Simulation summary

r2SCAN molecular dynamics gives the recoil ejection of Cl from the surface of clean amorphous InGaZnO4 after addition of HCl at 1.7 nm⁻² (individual trajectory of chlorine recoiling perpendicularly outward from 0.61 Å below the slab's highest atom, initial kinetic energy 5.158 eV, 1 Cl–Ga bond to the surface, 0 K, 1.16 nm² cell) (remark: a learned potential made the glass) a normal component of the Cl kinetic energy after 115.3 fs of 0.71 eV.
r2SCAN molecular dynamics gives the recoil ejection of Cl from the surface of initially bare cubic TaN(100), then modified (added Cl: 7.8 per nm²) (kick along the outward normal to the Cl atom, which has 1 Cl-Ta bond to the surface and is outermost, 0.77 nm² cell at 0 K, one trajectory after a recoil of 4.227 eV) a normal component of the Cl kinetic energy after 13.02 fs of 3.05 eV, a normal component of the Cl kinetic energy after 24.98 fs of 2.03 eV, a normal component of the Cl kinetic energy after 41.73 fs of 1.24 eV, a normal component of the Cl kinetic energy after 64.18 fs of 0.79 eV and a normal component of the Cl kinetic energy after 89.45 fs of 0.62 eV.